DFT results

## LuY₂Tc (Pnma, orthorhombic)
r²SCAN results
density: 7.14 g/cm³
energy above competing phases: 42 meV/atom
cohesive energy: 4.78 eV/atom
states at Fermi level: 0.82 per eV per atom

## LiICl₄ (P-1, triclinic)
r2SCAN+D4 results
density: 3.02 g/cm³
energy above competing phases: 6 meV/atom

## Hg3PClF5 (Cm)
r2SCAN+rVV10 results
density: 7.17 g/cm³
energy above competing phases: 66 meV/atom
cohesive energy: 2.93 eV/atom
states at Fermi level: 0.07 per eV per atom

## IrSnAs (Pmn2₁, orthorhombic)
r²SCAN results
density: 11.03 g/cm³
energy above competing phases: 81 meV/atom
cohesive energy: 4.76 eV/atom
states at Fermi level: 0.07 per eV per atom

## BaRe₂O₈ (R3, rhombohedral)
r²SCAN results
density: 3.86 g/cm³
cohesive energy: 5.78 eV/atom
measured: BaRe2O8 (phase not stated): density = 5.91 g/cm³

## Sr₃PbSe (P4/mmm, tetragonal)
r2SCAN+rVV10 results
density: 4.95 g/cm³
cohesive energy: 3.47 eV/atom

## cubic PbF₂
r²SCAN results
density: 7.85 g/cm³
cohesive energy: 4.08 eV/atom
measured: density = 7.79 g/cm³ (fluorite, 300 K, X-ray density); PbF2 (phase not stated): cohesive energy = 3.51 eV per atom (heats of formation)

## RbTlAl₂Te₄ (I422, tetragonal)
r2SCAN+rVV10 results
density: 5.52 g/cm³
energy above competing phases: 4 meV/atom
cohesive energy: 3.34 eV/atom

## BiClF₂ (P-3m1, trigonal)
r2SCAN+rVV10 results
density: 5.92 g/cm³
cohesive energy: 3.52 eV/atom

## Tl₃BaInI₆ (Cmc2₁, orthorhombic)
r2SCAN+rVV10 results
density: 5.79 g/cm³
energy above competing phases: 37 meV/atom
cohesive energy: 2.90 eV/atom

## MgTlSb (Pnma, orthorhombic)
r2SCAN+rVV10 results
density: 6.87 g/cm³
energy above competing phases: -17 meV/atom
cohesive energy: 2.63 eV/atom

## ScPt₅Al₂ (I4/mmm, tetragonal)
r²SCAN results
density: 14.82 g/cm³
energy above competing phases: -29 meV/atom
cohesive energy: 6.10 eV/atom
states at Fermi level: 0.18 per eV per atom

## Ge₂ON₂ (Cmc2₁, orthorhombic)
r2SCAN+rVV10 results
density: 4.62 g/cm³
energy above competing phases: 28 meV/atom
cohesive energy: 4.81 eV/atom

## Cu₅Zn₂Ga (I4/mmm, tetragonal)
r²SCAN results
density: 8.74 g/cm³
cohesive energy: 3.24 eV/atom
states at Fermi level: 0.246 per eV per atom

## Sc2SiCl2 (P-3m1)
r2SCAN+rVV10 results
density: 2.84 g/cm³
energy above competing phases: 30 meV/atom
cohesive energy: 4.89 eV/atom
states at Fermi level: 0.25 per eV per atom

## NiAs-type MgS
r²SCAN results
density: 2.64 g/cm³
energy above competing phases: 32 meV/atom
measured: MgS (cubic, Fm-3m): density = 2.68 g/cm³ (theoretical density)